DFT results

HSE06 predicts that model 2 of the a-SiO2/a-InGaZnO4 interface with a nearby O vacancy and added F (in the amorphous InGaZnO4, 6.6 Å away from interface 1) (remark: one site in one model; a nearby site is lower; a lower state of another sort isn't counted; a lower structure may be missing; not checked against measurements) has an E_bind of F (isolated-atom reference, positive = stable against loss of the atom), EF at the amorphous InGaZnO4 VBM of 3.62 eV and a binding energy Eb referenced to an isolated F atom, positive for a bound state, for the Fermi level at the middle of the amorphous InGaZnO4 band gap of 4.93 eV.